W(110) (clean surface), bis(cyclopentadienyl)dimethylhafnium adsorbed on a full inhibitor layer of aniline (bound by aniline → C6H6N* + ½ H2; 2.7 per nm²), less one molecule per cell,, 1.48 nm² cell, gas at 10 Pa / transition-state theory on r²SCAN+rVV10 (remark: not checked against measurements; with estimated vibrations) / common logarithm of the fraction of sites occupied by the intact molecule at equilibrium at 250 °C, disregarding reactions -4.3
pristine NiAl(110), tricarbonyl(2,3-dimethylbutadiene)ruthenium adsorbed, 0.92 nm² cell, gas at 10 Pa / transition-state theory on rev-vdW-DF2//r²SCAN+rVV10 (remark: not checked against measurements; the adsorbed molecule has a nearly broken bond) / common logarithm of the fraction of sites occupied by the intact molecule at equilibrium at 250 °C, disregarding reactions -4.6